BSe, sheet by LDA => ionisation energy 5.78 eV
Pb2Bi2S5, sheet, two layers, parallel, S over Bi by TASK => ionisation energy 6.35 eV
SiS2, sheet, two layers, parallel, S over S by rVV10 => ionisation energy 6.61 eV
SiP, freestanding sheet, two layers, turned 180°, P over Si by vdW-DF3-opt2 => ionisation energy 5.66 eV
PbAt2, freestanding sheet, two layers, parallel, At over Pb by SCAN+rVV10 => ionisation energy 5.97 eV